Computed values

Compound	System	Functional	Remark	Zero-point correction to the activation energy of permeation (from F2 gas) [eV]
one additional F atom incorporated in an amorphous MoN matrix	avg. across cells	DFT-r2SCAN	not checked against measurements; a learned potential made the glass	0.02